Computed values

Hf4 S1 Te7 [P3m1, #156]; rVV10; computed bandgap energy 0.00 eV
Ru2 Si1 [Pnma, #62], substitutional Pb on the Ru site (site 2 of 2), site fraction 1/16; r2SCAN; unit cell dimension a 5.365 Å; b lattice parameter 3.986 Å; c 7.549 Å; average distance from the impurity site to the 13 nearest atoms 2.836 Å; volumetric strain based on volume per atom 3.606 %